First-principles data

A Zn substitutional on Cu (Zn$_\text{Cu}$) in CuPd$_{2}$La$_{2}$ (C2/m) (1 of 6 replaced) was studied in PBEsol, where its substitution energy E$_{sub}$ equals -0.54 eV.

the ZnTi$_{2}$O (001) surface (Cmcm) (4.1 Å thick film) was studied in r²SCAN, where its mean NN distance equals 2.204 angstrom, its slab thickness d between the centres of the outermost atoms equals 2.561 angstrom and its minimum distance between any two atoms equals 2.083 angstrom.

A sheet of AsSeCl (P21/m) (1 layer) was studied in LDA, where its CBM depth below vacuum equals 4.78 eV.

the Ti$_{3}$ZrN$_{2}$ (010) surface (Amm2) (13.9 Å thick film) was studied in r2SCAN+SOC, where its work function equals 3.61 eV.